Q: What does DFT-r2SCAN give for MgSnN2 [P3m1]?
A: The formation energy is -0.37 eV per atom.